First-principles data

low-density amorphous structure of InGaZnO$_4$ at 5.53 grams per cubic centimetre, O atom (bonded to 1 In, 1 Ga and 1 Zn at 1.81 to 2.10 Å) (the lower in coupling of 2 such), defect-free, quenched sample 1 by r2SCAN with semicore states (remark: such values missed their lab check; a learned potential made the glass) -> NQCC C_Q for ¹⁷O 4.37 MHz
non-crystalline In–Ga–Zn oxide with [In]:[Ga]:[Zn] = 3:1:2, O atom (bonded to 1 In, 1 Ga and 1 Zn; 2.39 Å from the defect) at interstitial H (charge +1; as a hydroxyl; nearest metals Zn at 2.5 Å, In at 2.7 Å, Ga at 2.8 Å, Ga at 3.0 Å and In at 3.1 Å) by r²SCAN (remark: such values missed their lab check; a learned potential made the glass; the structure isn't a minimum in HSE06) -> NQCC C_Q for ¹⁷O 4.88 MHz, η$_Q$ 0.72